Ta2NbS6 [Cm] was studied in r2SCAN+D3(BJ), where its ΔH_f equals -1.28 eV/atom.